{"compound": "SiGe", "space_group": "Ama2", "method": "GGA-PBE", "longest distance from Si to its first shell of neighbours [Å]": 2.453}